With RPBE ΔSCF on r2SCAN+rVV10 geometries, we obtain for a surface Mo atom (bonded to H and 10 Mo, and to Si of the adsorbate; level with the adsorbate-free surface's top heavy atom; one of 2 alike) beside intact adsorbed SiH2(NHtBu)2 on pristine Mo(110) (adsorbate coverage of 0.65 per nm²) (remark: its lab check passed, but had no case like this; at best metastable, as a reacted form is lower) a Mo 3d5/2 core-level binding energy relative to EF (calibrated against one experimental peak) of 227.56 eV and a Mo 3d5/2 BE shift from the substrate signal of -0.34 eV.